Simulation summary

formula & space group & theory & θ$_{D}$ from elastic constants [K] \\
\hline
FeSi-type RuSi & P2$_{1}$3 & PET-OMAD-S (machine-learned potential) & 468.7 \\
In$_{2}$AlNP$_{2}$ & Imm2 & SevenNet-l3i5 (machine-learned potential) & 313.3 \\